DFT results

compound  symmetry  case  functional  remark  result
rhombohedral AlInSb2  No. 160  In-site Mg, 1 in 7  GGA-PBE  -  computed widest gap near the Fermi level 0.322 eV; computed gap between filled and empty levels 0.000 eV
rhombohedral SbScSnTe4  No. 160  -  DFT-LDA  -  computed smallest direct gap 0.486 eV
aluminum arsenide (AlAs)  -  As-site Te, 1 in 16  PBE+D3  doubtful  net spin moment of the cell 0.009 μB; largest spin moment on one atom 0.001 μB
monoclinic BiSb3Se2Te4  No. 8  neutral Se-on-Sb antisite defect (site 3 of 3), 30-atom cell, from the pure elements  PET-OMat-S (machine-learned potential)  doubtful: it includes the strain energy of another functional's geometry  formation energy 1.18 eV
wurtzite aluminium phosphide  No. 186  P-site Sb, 1 in 18  PW91  doubtful: it includes the strain energy of another functional's geometry  substitution energy 1.43 eV
AlGaAsSb  Pm  -  r²SCAN  -  density 4.690 g/cm³; mean distance to the nearest neighbour 2.515 Å; mean distance from Ga to its 4 nearest neighbours 2.565 Å; mean distance from Al to its 4 nearest neighbours 2.568 Å
tetragonal IrLaP  No. 109  (110) facet, 4.4 Å film  GGA-PBEsol  -  density of states within about 0.2 eV of the Fermi level 0.576 states/eV per atom
cubic HfTiW4  No. 216  neutral W-on-Hf antisite defect, 24-atom cell, from the pure elements  r²SCAN  doubtful: it includes the strain energy of another functional's geometry  formation energy 1.95 eV
orthorhombic Al4TaTi  No. 38  neutral H interstitial, 36-atom cell  optB88-vdW  -  density of states within about 0.4 eV of the Fermi level 0.438 states/eV per atom
OsRuB4  Pmm2  (110) surface, 4.9 Å film  vdW-DF  -  work function 5.26 eV
L12 CuNi3  -  (111) facet, 10.1 Å film  WC  -  net magnetic moment 0.41 μB/atom
B2 FeRh  Pm-3m  (110) surface, 12.6 Å film  GGA-PBEsol  -  spin polarisation near the Fermi level -63.61 %; largest spin moment on one atom 3.198 μB